compound  symmetry  method  remark  magnetic moment [μB per atom]
CrFeCo2  Ama2  r2SCAN  -  0.5
La2NI2  R-3m  r2SCAN+rVV10  the magnetic order is undecided  0.0
K4Mn15S21  C2/m  r2SCAN  the magnetic order is undecided  0.9
Be4Ga5Al3O16  P-1  r2SCAN  -  0.0
Li2BiNbO6  R3  r2SCANh  -  0.0
PrIrSi  I41md  r2SCAN  4f moments left out  0.0
Hg2Nb8N7  P-3m1  r2SCAN  -  0.0
Rb5CuSb2  R-3m  r2SCAN+rVV10  -  0.0